First-principles data

ωB97X-D3(BJ) run on intermediate along the gas-phase ligand metathesis TaBr5 + Al(N(CH3)2)3 → Ta(N(CH3)2)Br4 + Al(N(CH3)2)2Br, on the singlet surface, new bonds made with the old ones still present finished: Al–Br distance (bond formed in the reaction) = 2.43 Å, Mayer bond order of the new Al–Br bond made by the reaction = 0.60